Simulation summary

Compound	Space group	System	Functional	Remark	Result
BaTb2PdO5	Pnma	temperature: 300	DFT (r2SCAN)	-	mean lattice thermal conductivity with one isotope of each element at 300 K by the Boltzmann equation in r2SCAN 1.74 W/(m K); share of the heat-carrying phonons' scattering that is by four-phonon collisions at 300 K by the Boltzmann equation in r2SCAN 17.0 %; free path beyond which half of the heat is carried at 300 K by the Boltzmann equation in r2SCAN 8.6 nm
Pd3P4S2	P2_1/c	temperature: 300	r2SCAN+rVV10	-	mean lattice thermal conductivity with one isotope of each element at 300 K by the Boltzmann equation in r2SCAN 24.46 W/(m K); share of the heat-carrying phonons' scattering that is by four-phonon collisions at 300 K by the Boltzmann equation in r2SCAN 7.4 %; free path beyond which half of the heat is carried at 300 K by the Boltzmann equation in r2SCAN 148.3 nm
boron nitride	Pm	temperature: 300, grain: 20	DFT (r2SCAN)	-	mean lattice thermal conductivity with one isotope of each element at 300 K by the Boltzmann equation in r2SCAN 85.38 W/(m K); share of the heat-carrying phonons' scattering that is by four-phonon collisions at 300 K by the Boltzmann equation in r2SCAN 8.0 %; free path beyond which half of the heat is carried at 300 K by the Boltzmann equation in r2SCAN 38.2 nm
InP8N14	Pmm2	temperature: 300	DFT (r2SCAN)	-	mean lattice thermal conductivity with one isotope of each element at 300 K by the Boltzmann equation in r2SCAN 23.07 W/(m K); share of the heat-carrying phonons' scattering that is by four-phonon collisions at 300 K by the Boltzmann equation in r2SCAN 4.6 %; free path beyond which half of the heat is carried at 300 K by the Boltzmann equation in r2SCAN 333.5 nm
SrAl13Bi3Sb10Te	P3m1	temperature: 300	DFT (r2SCAN)	-	mean lattice thermal conductivity with one isotope of each element at 300 K by the Boltzmann equation in r2SCAN 12.92 W/(m K); share of the heat-carrying phonons' scattering that is by four-phonon collisions at 300 K by the Boltzmann equation in r2SCAN 20.3 %; free path beyond which half of the heat is carried at 300 K by the Boltzmann equation in r2SCAN 90.5 nm
Sr3Al2O6	R3c	temperature: 300	DFT (r2SCAN)	-	mean lattice thermal conductivity with one isotope of each element at 300 K by the Boltzmann equation in r2SCAN 1.05 W/(m K); share of the heat-carrying phonons' scattering that is by four-phonon collisions at 300 K by the Boltzmann equation in r2SCAN 17.2 %; free path beyond which half of the heat is carried at 300 K by the Boltzmann equation in r2SCAN 13.3 nm
Zr2O3S	Pcca	temperature: 300	DFT (r2SCAN)	-	mean lattice thermal conductivity with one isotope of each element at 300 K by the Boltzmann equation in r2SCAN 3.99 W/(m K); share of the heat-carrying phonons' scattering that is by four-phonon collisions at 300 K by the Boltzmann equation in r2SCAN 8.7 %; free path beyond which half of the heat is carried at 300 K by the Boltzmann equation in r2SCAN 5.1 nm
Ca5Fe2N4	P4/ncc	temperature: 300	DFT (r2SCAN)	without scattering by spins	mean lattice thermal conductivity with one isotope of each element at 300 K by the Boltzmann equation in r2SCAN 3.17 W/(m K)